tetragonal In2MoTi5 in I4/mmm by r2SCAN → total magnetic moment per atom 0.00 μB per atom
tetragonal Ir2UGe2 in P4/nmm by r2SCAN → total magnetic moment per atom 0.00 μB per atom
cubic GaCr6Ge in Pm-3 by r2SCAN → total magnetic moment per atom 0.00 μB per atom
orthorhombic PtRh6Fe5 in Cmmm by r2SCAN → total magnetic moment per atom 1.92 μB per atom
trigonal Ga2HgRbI8 in P-3 by r2SCAN+rVV10 → total magnetic moment per atom 0.00 μB per atom
tetragonal CuFeN6OC5 in I4mm by r2SCAN → total magnetic moment per atom 0.00 μB per atom
PaTiBr6 in C2/m by r2SCAN+U+rVV10 → total magnetic moment per atom 0.38 μB per atom
Na2CuHgCl6 in P1 by r2SCAN+rVV10 → total magnetic moment per atom 0.00 μB per atom